Simulation summary

Formula & Space group & Case & Functional & Nuclear quadrupole coupling constant (NQCC) of gallium-69 [MHz] & EFG asymmetry (V_xx − V_yy)/V_zz & Voronoi atomic spin population ρ [electrons] & s contribution to the site's PAW-sphere spin magnetisation [electrons] & p-projected spin magnetization within the atom's PAW sphere [electrons] \\
\hline
wurtzite GaN & P63mc & Fe on Ga's site next to Sc on Ga's site, charge +1, spin 2, about C1 symmetry, nucleus: Ga with 4 N at 1.93 to 2.00 Å, 3.18 Å from the atom with the most spin & HSE06 hybrid DFT & 20.0 & 0.10 & 0.012 & 0.004 & 0.010 \\